[r²SCAN] amorphous phase of In-Ga-Zn-O with 5:1:3 cation stoichiometry, O atom (bonded to 2 In, 1 Ga and 1 Zn; 3.97 Å from the defect) at an O vacancy holding two H (charge +2; as one H on metal and a hydroxyl; the missing O was bonded to 2 In, 1 Ga and 1 Zn; nearest metals In at 2.2 Å, Zn at 2.2 Å, In at 2.3 Å, Ga at 2.3 Å and In at 3.4 Å) (remark: such values missed their lab check; a learned potential made the glass): nuclear quadrupole coupling constant C_Q of ¹⁷O = 3.34 MHz, ηQ = 0.80
[r²SCAN+rVV10] In/Gd co-doped zinc-blende AlN (8.33% In and 8.33% Gd, as fractions of cation sites), stress-free, one quasi-random Al40In4Gd4N48 cell: mean atomic charge of Al from Bader analysis = 2.49 e, mean atomic charge of Gd from Bader analysis = 1.84 e, mean atomic charge of In from Bader analysis = 1.48 e, mean atomic charge of N from Bader analysis = -2.35 e